Computed values

HISS predicts that an O vacancy with added 2 F near the interface of SiO2 on Si0.75Ge0.25(001) strained to Si (1.8 Å into the amorphous SiO2 from interface 1) (remark: one site in one model; shallow levels aren't counted; its depth differs with its charge) has a stable charge across the gap of Si0.75Ge0.25 of 0.00 e.